Formula  Space group  System  Theory  Lowest optical-branch frequency at the BZ center (negative for an imaginary mode) [cm^-1]
ZrHfSe₄  -  isolated sheet, biaxially strained in plane by +3%  PET-MAD-S 1.6 (machine-learned potential)  51.90
Al₂GaIn₄As₇  R3m, No. 160  -  MACE-MPA-0 (machine-learned potential)  25.12